N at the Σ3 (111)[1$\bar{1}$0] symmetric tilt grain boundary in bcc W (interstitial impurity, 1.44 impurity atoms per nm²) was studied in PBEsol + SOC + Landauer transport (remark: the same calculation in r2SCAN missed its lab check on pure metals' clean boundaries; may not be converged), where its specific resistance added to the clean boundary's equals -0.090 fΩ m², its specific resistance equals 1.36 fΩ m², its mean electron reflection probability equals 51.7 % and its Landauer conductance per area equals 0.3816 ×10¹⁵ S/m².